Calculated properties

[rev-vdW-DF2] SiI2N(C(CH3)(NCH(CH3)2))(CH(CH3)2)* → iPr-amd* + SiI2* on the Si-terminated NiSi2(111) surface, iPr-amd: N,N'-diisopropylacetamidinate (remark: this method missed its lab check; a reactant or product has no intact minimum; further bonds break past the saddle): activation barrier from the adsorbed reactant = 0.68 eV
[rev-vdW-DF2] CHCHC* fragmentation step giving CHC* + CH* on a HfN(100) slab with an Hf/N mixed termination (remark: this method missed its lab check; the program warned about an electronic state): activation barrier from the adsorbed reactant = 1.90 eV
[RPBE//rev-vdW-DF2] elementary step Ru(OH)* + * → RuO* + H* on Ru(10-11) (remark: a much lower path may exist): activation barrier from the adsorbed reactant = 1.63 eV
[RPBE//rev-vdW-DF2] formation of SiH* and Me-amd* from SiHN(C(CH3)(NCH3))(CH3)* on the Si-terminated (011) facet of RhSi in the MnP structure (indexed with b < a < c), Me-amd: N,N'-dimethylacetamidinate (remark: the saddle has no imaginary mode on a rigid slab): activation barrier from the adsorbed reactant = 0.72 eV
[r2SCAN+rVV10//rev-vdW-DF2] reaction Ni(CO)3* → Ni(CO)2* + CO* on Al/Ni-terminated NiAl(110) precovered with 5.3 Al(CH3) per nm², in-plane cell area 0.94 nm² (remark: the same calculation in rev-vdW-DF2 missed its lab check on clean surfaces' barriers; the barrier may be too low, as DFT didn't follow the whole path): activation barrier from the adsorbed reactant = 0.33 eV, reverse activation barrier from the separately adsorbed products = 1.08 eV, energy of the transition state less that on the clean surface, both relative to the gas = 0.24 eV
[rev-vdW-DF2] splitting of chemisorbed CH2CN into adsorbed CHCN and a hydrogen adatom on Al-terminated RuAl(100) (remark: this method missed its lab check): activation barrier from the adsorbed reactant = 1.50 eV
[RPBE//rev-vdW-DF2] elementary step MoO2(C2H5)F* + * → MoO2(C2H4)F* + H* on Mo(110): activation barrier from the adsorbed reactant = 0.72 eV
[r2SCAN+rVV10//rev-vdW-DF2] bond-breaking step that turns adsorbed CH2CHCH2 into adsorbed CH2CHCH plus hydrogen adatom on Co/Si-terminated CoSi(100) (remark: the same calculation in rev-vdW-DF2 missed its lab check; the barrier may be too low, as DFT didn't follow the whole path; the slab's lower magnetic state isn't used): activation barrier from the adsorbed reactant = 1.38 eV